Simulation summary

Q: What does revPBE give for HfSiCSn (Cm) (at 0.5 GPa)?
A: The DOS near EF (about ±0.4 eV) is 0.502 states/eV per atom.

Task: estimate the GGA-PBEsol result for ordered AlP0.75Sb0.25 (Cm, No. 8) (remark: doubtful).
Answer: effective mass of electrons 0.32 m₀

Q: What does PET-OMat-S+D3(BJ) (machine-learned potential) give for Sc2GaIn3N6 (Cm, No. 8)?
A: The volume per atom is 11.8 Å³ per atom.

Q: What does GGA-PBEsol give for HfGe2SiO8 (C2, No. 5)?
A: The volume per atom is 16.7 Å³ per atom.

Q: What does vdW-DF-cx give for ordered Si0.5Ge2.5N4 (Pm, No. 6) (+0.75% shear deformation between [010] and [001]) (remark: doubtful)?
A: The orientationally averaged effective hole mass (harmonic average) is 8.359 m₀.

Q: What does r²SCAN give for Cs2SnBr3I3 (R3m, No. 160) (+1% (11-20) biaxial strain)?
A: The volume per atom is 42.7 Å³ per atom.

Task: estimate the GGA-PBEsol result for Ga2AlBP4 (Pm, No. 6) (-1.5% (001) biaxial strain).
Answer: strain energy per atom 5.597 meV/atom and average in-plane stress (σxx + σyy)/2 (tensile > 0) -3.384 GPa

Task: estimate the r2SCAN+D3(BJ)+SOC result for ScBP2 (Cm) (remark: doubtful: it includes the strain energy of another functional's geometry).
Answer: ΔEf -0.67 eV per atom